DFT results

Compound	Space group	System	Method	Surface energy [J m-2]
PtF4	Fdd2	(010) slab, terminated by half a plane of F over half a plane of F and Pt	r2SCAN meta-GGA	0.42
SrTiO3	P4mm	(110) surface, ending in half a plane of O over SrTiO	r2SCAN meta-GGA	1.23
defect chalcopyrite MnGa2S4	-	(100) slab, terminated by half a plane of S over half a plane of S and MnGa2	r2SCAN meta-GGA	0.64
TbAl2Si2	P-3m1	(10-10) slab, terminated by half a plane of Tb over AlSi	r2SCAN meta-GGA	1.27
Sc4RuCu2Ga	R-3m	(10-11) slab, terminated by half a plane of Ga over Sc	r2SCAN meta-GGA	1.66
CaMn2As2	P-3m1	(10-11) surface, ending in Mn over As	r2SCAN meta-GGA	0.62
cubic Laves phase YRh2	-	(111) slab, terminated by half a plane of Rh over Y	r2SCAN meta-GGA	1.95
C13H14Cl2N2Pb	P21/m	(001) slab, terminated by Cl over 2 H	r2SCAN+rVV10	0.14
Ba7Ge6	Pnma	(001) surface, ending in 2 Ba (out of 6 Ba) over 4 Ba (out of 6 Ba), Ge, Ge and BaGe4	r2SCAN meta-GGA	0.75
Sr2MnO3Cl	P4/nmm	(001) slab, terminated by Cl over Sr	r2SCAN meta-GGA	0.10
Sr3(AsO4)2	R-3m	(10-11) surface, ending in half a plane of Sr over Sr and O	r2SCAN meta-GGA	0.77
C24H18CuN2O8	P-1	(100) slab, terminated by H (out of C2H2) over O, C, 2 H (out of CH2), half a plane of C, C (out of CH2), O, C2H (out of C2H2) and C2O	r2SCAN+rVV10	0.12
Sr2GeN2	P42/mbc	(100) slab, terminated by Ge over N	r2SCAN meta-GGA	0.99
Fe3Pd4	C2/m	(100) slab, terminated by Fe over Pd	r2SCAN meta-GGA	1.96
RuRhZnSn	F-43m	(110) surface, ending in RuRhZnSn over RuRhZnSn	r2SCAN meta-GGA	1.70
chalcopyrite CuGaTe2	I-42d	(110) surface, ending in CuGaTe2 over CuGaTe2	r2SCAN+rVV10	0.50
MnNb2Te6	C2/m	(20-1) slab, terminated by Te over 2 Te	r2SCAN+rVV10	0.23
rock-salt HgSe	Fm-3m	(210) surface, ending in HgSe over HgSe	r2SCAN meta-GGA	0.31
Zn2InGaO5	P63/mmc	(10-12) surface, ending in half a plane of O over O, half a plane of Ga, Zn, half a plane of O and O	r2SCAN meta-GGA	1.27
Ag2VF6	P42/mnm	(001) surface, ending in Ag over 2 F	r2SCAN+U	0.29
ordered Hf0.5Ti0.5O2	P-1	(001) slab, terminated by O over O and Hf	r2SCAN meta-GGA	0.99
CaNb2O3(PO4)2	C2/c	(010) surface, ending in 2 O over 2 O	r2SCAN meta-GGA	0.82
MnCo3Al2	P-3m1	(10-11) slab, terminated by half a plane of Mn2Al over 3 Co	r2SCAN meta-GGA	2.78
Ti3PtGa2	P4/mmm	(100) slab, terminated by half a plane of PtGa2 over 3 Ti	r2SCAN meta-GGA	1.98
CaBi2	Cmcm	(021) slab, terminated by Bi over Bi and Ca	r2SCAN+rVV10	0.59
Cu3Au-type VPt3	-	(110) slab, terminated by half a plane of VPt over 2 Pt	r2SCAN meta-GGA	2.32
Pd2Al	Pnma	(210) slab, terminated by PdAl over Pd	r2SCAN meta-GGA	1.57
Na2CrO4·4H2O	P21/c	(010) slab, terminated by OH over H	r2SCAN meta-GGA	0.30
Bi2TiO5	Pnma	(101) slab, terminated by half a plane of O over O, Ti, half a plane of O and Bi	r2SCAN meta-GGA	0.50
Hf4N	Pm-3m	(110) slab, terminated by half a plane of Hf over Hf2N	r2SCAN meta-GGA	2.34
SmOs4B4	P42/n	(100) slab, terminated by half a plane of Sm over Os	r2SCAN meta-GGA	2.48
LuTa3O9	P21/m	(001) slab, terminated by 2 O over Lu	r2SCAN meta-GGA	1.72